{"formula": "O-covered Mo(110) (0.50 ML, threefold sites, 2×1)", "case": "surface Mo atom (bonded to 2 O and 10 Mo, and to F of the adsorbate; 1.1 Å below the adsorbate-free surface's top heavy atom) beside intact adsorbed HfF4, coverage 0.89 per nm²", "xc": "r2SCAN on r2SCAN+rVV10 geometries", "net Bader charge of the molybdenum atom in the ground state [e]": 0.58, "net Bader charge of the core-ionized molybdenum atom, core-hole charge included [e]": 0.14}
{"formula": "Ta₂N", "sg": "No. 162", "case": "Moᵢ diffusion", "xc": "r2SCAN", "net atomic charge of Mo from Bader analysis, lowest-energy state [e]": -0.64, "Mo magnetic moment in the lowest-energy configuration [Bohr magnetons]": 0.0, "relaxation volume Ω_rel of the lowest-energy state [Å^3]": 21.6, "shortest Mo–N interatomic distance in the most stable configuration [angstrom]": 2.31, "shortest Mo–Ta interatomic distance in the most stable configuration [angstrom]": 2.35}
{"formula": "adsorbate-free Pd (111) facet", "case": "Mo atom (in ClMoO2; bonded to 2 O and Cl, and to 2 Pd of the surface) of the adsorbed product of the step MoO2Cl2 → MoO2Cl* + Cl*, coverage 0.95 per nm²", "xc": "r2SCAN on r2SCAN+rVV10 geometries", "remark": "the product may have lower forms", "net Bader charge of the molybdenum atom in the ground state [e]": 2.13, "net Bader charge of the core-ionized molybdenum atom, core-hole charge included [e]": 1.69, "adsorbate Bader electron gain in the core-hole state (overstates charge transfer)": 1.10}
{"formula": "W₂C", "sg": "No. 162", "case": "Moᵢ diffusion", "xc": "r2SCAN", "net atomic charge of Mo from Bader analysis, lowest-energy state [e]": 0.57, "Mo magnetic moment in the lowest-energy configuration [Bohr magnetons]": 0.0, "relaxation volume Ω_rel of the lowest-energy state [Å^3]": 16.1, "shortest Mo–C interatomic distance in the most stable configuration [angstrom]": 2.18, "shortest Mo–W interatomic distance in the most stable configuration [angstrom]": 2.37}
{"formula": "RuAl", "sg": "No. 221", "case": "molybdenum diffusing by the vacancy mechanism, on Al's site, paired with a vacancy of Al", "xc": "r2SCAN", "net atomic charge of Mo from Bader analysis, lowest-energy state [e]": 0.85, "Mo magnetic moment in the lowest-energy configuration [Bohr magnetons]": 0.01, "relaxation volume Ω_rel of the lowest-energy state [Å^3]": 1.6, "shortest Mo–Ru interatomic distance in the most stable configuration [angstrom]": 2.54, "shortest Mo–Al interatomic distance in the most stable configuration [angstrom]": 2.97}
{"formula": "single Mo adatom on freestanding single-layer h-BN with an N-centred tetravacancy (central N and its three neighbours removed)", "case": "where it lands", "xc": "r2SCAN+rVV10", "Bader charge on the Mo atom [e]": 1.82, "Hirshfeld magnetic moment of Mo [Bohr magnetons]": 2.09, "N↑ − N↓ [Bohr magnetons]": 2, "shortest Mo-N distance [angstrom]": 2.03, "shortest Mo-B distance [angstrom]": 2.51}
{"formula": "clean (001)-oriented monoclinic HfO₂ surface", "case": "Mo atom (bonded to 2 O and 2 Cl, and to 2 O of the surface) of intact adsorbed MoO2Cl2, coverage 0.95 per nm²", "xc": "r2SCAN on r2SCAN+rVV10 geometries", "remark": "the surface is metastable, as it has a lower form; partly dissociated, with a bond stretched by over 18%; at best metastable, as a reacted form is lower; a bond of the surface opens", "net Bader charge of the molybdenum atom in the ground state [e]": 2.65}
{"formula": "bare Co(0001)", "case": "Mo atom (bonded to 6 F) of intact adsorbed MoF6, coverage 1.19 per nm²", "xc": "r2SCAN on r2SCAN+rVV10 geometries", "remark": "at best metastable, as a reacted form is lower", "net Bader charge of the molybdenum atom in the ground state [e]": 2.79, "net Bader charge of the core-ionized molybdenum atom, core-hole charge included [e]": 2.40, "ground-state local spin moment of Mo [Bohr magnetons]": 0.93, "Mo local spin moment in the core-ionized state [Bohr magnetons]": 2.09, "adsorbate Bader electron gain in the core-hole state (overstates charge transfer)": 1.31}
{"formula": "an extra Mo atom in amorphous Ru50Ti50", "case": "relaxed from the largest voids, mean over sites", "xc": "r2SCAN", "remark": "a learned potential made the glass", "Bader charge of Mo at its equilibrium site [e]": -0.29, "V_B(Mo), relaxed site [Å^3]": 17.9, "magnetic moment of Mo at rest (not at a saddle point) [Bohr magnetons]": 0.0, "nearest-neighbour distance from Mo at its equilibrium position [angstrom]": 2.47}
{"formula": "adsorbate-free Ir (111) facet", "case": "Mo atom (bonded to 2 O and 2 Cl, and to 2 Ir of the surface) of intact adsorbed MoO2Cl2, coverage 0.98 per nm²", "xc": "r2SCAN on r2SCAN+rVV10 geometries", "remark": "partly dissociated, with a bond stretched by over 18%; at best metastable, as a reacted form is lower", "net Bader charge of the molybdenum atom in the ground state [e]": 2.10, "net Bader charge of the core-ionized molybdenum atom, core-hole charge included [e]": 1.67, "adsorbate Bader electron gain in the core-hole state (overstates charge transfer)": 1.13}
{"formula": "α-cristobalite SiO2(101) with 4.9 single silanols per nm²", "case": "Mo atom (in Cl3MoO; bonded to O and 3 Cl, and to O of the surface) of the adsorbed product of the step O-H* + MoOCl4 → O-MoOCl3* + HCl, coverage 0.61 per nm²", "xc": "r2SCAN on r2SCAN+rVV10 geometries", "remark": "the product may have lower forms; less sure, as electrons probably drifted into a level that the hole pulls down", "net Bader charge of the core-ionized molybdenum atom, core-hole charge included [e]": 2.16, "adsorbate Bader electron gain in the core-hole state (overstates charge transfer)": 0.41}